Formula; Case; Functional; Remark; Result
N_O near the a-SiO2/a-InGaZnO4 interface; 6.5 Å deep in a-InGaZnO4, measured from interface 1; r2SCAN; "one site in one model; the glass itself may hold the carrier; includes a wider rearrangement of the stack; an unsure charge correction; the same calculation in HSE06 missed its lab check"; transition level above valence band of amorphous InGaZnO4 (+4/-1) 1.28 eV
Ga vacancy close to the interface between an amorphous HfO2 layer and the amorphous InGaZnO4 beneath it; 1.0 Å deep in a-InGaZnO4, measured from interface 1; HISS; "one site in one model; includes a wider rearrangement of the stack; an unsure charge correction; a broken-symmetry spin state; the same calculation in HSE06 missed its lab check"; transition level above valence band of amorphous InGaZnO4 (+4/0) 1.79 eV
interstitial O near the interface of amorphous Al2O3 on amorphous InGaZnO4; 0.5 Å into the amorphous InGaZnO4 from interface 2, bonded to 1 O + 1 Zn at charge +2, bonded to 1 Al + 2 In + 1 Zn at charge -2; r2SCAN; "one site in one model; the glass itself may hold the carrier; includes a wider rearrangement of the stack; not converged with the cell's size; its depth differs with its charge; the same calculation in HSE06 missed its lab check"; transition level above valence band of amorphous InGaZnO4 (+1/-2) 0.62 eV